Q: What does PBEsol on HSE06 geometries give for Ge at a substitutional site neighboring O at a substitutional site in diamond (carbon) (charge +1, spin 1/2, about Cs symmetry, nucleus: C with 4 C at 1.48 to 1.55 Å, 1.48 Å from the atom with the most spin, mean of 2 alike)?
A: The carbon-13 contact hyperfine coupling is -19.5 MHz, the axial component b of the carbon-13 hyperfine tensor (A∥ = a + 2b) is 1.68 MHz and the atomic spin population (Voronoi partitioning) is 0.010 electrons.

Task: estimate the r2SCAN on HSE06 geometries result for a Rh dopant on a Si site in zinc-blende silicon carbide (3C polytype, charge 0, spin 1/2, about C3v symmetry, nucleus: C with 4 Si at 1.88 to 1.89 Å, 4.76 Å from the atom with the most spin, mean of 3 alike) (remark: in a test radical the isotropic part was over 25% off the all-electron value).
Answer: carbon-13 contact hyperfine coupling 13.5 MHz and axial component b of the carbon-13 hyperfine tensor (A∥ = a + 2b) 1.57 MHz